[DFT (r2SCAN)] Ho₂Mn₂O₇ pyrochlore, (211) face (remark: with the H2O split): adsorption energy of H2O on a metal or metalloid ion = -2.75 eV, adsorption energy of H2O on a metal or metalloid ion less that of NH3 = -1.04 eV
[DFT (r2SCAN)] Ag5Au2 (C2/c): bulk modulus = 115 GPa
[r2SCAN+U] Cu3MgV4O14 (P1): theoretical band gap = 2.0 eV
[r2SCAN, without spin-orbit coupling, over all directions] YBi₁₅O₂₄ (Pm): mean electron effective mass = 0.37 m_e
[r2SCAN+rVV10] C5H7ON3S·3H2O (P-1): formation energy = -0.5 eV/atom
[the study of adsorption in HSE06 (starting from r2SCAN+rVV10's structures)] AgSb₂Te₃Cl (P2₁/m), (210) face: adsorption energy of CO by HSE06 = -0.19 eV
[r2SCAN+rVV10] NaUF₆ (Fm3̄m): formation energy = -3.6 eV/atom
[the study of a defect (r2SCAN, against HSE06's band edges, with one trapped carrier's self-interaction removed)] Sm2MgPdO6 (P21/c), Lu on Pd's site: defect's formation energy in mid-gap, under the growth that favours it = 1.43 eV
[hybrid DFT (HSE06)] Rb2CO3 (P21/c): theoretical band gap = 5.3 eV
[r2SCAN+rVV10] K₂AuSb (Cmcm): formation energy = -0.6 eV/atom
[DFT-PBEsol] W₃Cr₅ (Amm2), (122) face, spin-unpolarized: surface energy = 3.7 J/m2
[band alignment in G0W0 (on r2SCAN's bands)] langasite-type STGS, (101̄0) face: ionisation energy by G0W0 at the most stable face = 8.74 eV, electron affinity by G0W0 = 2.02 eV
[the study of a defect (r2SCAN, against HSE06's band edges)] BaHfN₂ (P4/nmm), N vacancy: defect's formation energy in mid-gap, under the growth that favours it = 0.15 eV
[r2SCAN+rVV10] ullmannite-type PdSbS (P2₁3): shear modulus = 38 GPa, Young's modulus = 102 GPa
[G0W0 from r2SCAN (with r2SCAN's spin-orbit coupling added)] Mg3Ga3N5 (P-1): theoretical least direct gap by G0W0 with spin-orbit coupling = 2.97 eV, theoretical excess of the least direct gap over the band gap by G0W0 with spin-orbit coupling = 0.00 eV
[DFT (r2SCAN)] Ba₂Sr(BO₃)₂ (C2/m): shear modulus = 34 GPa, Young's modulus = 90 GPa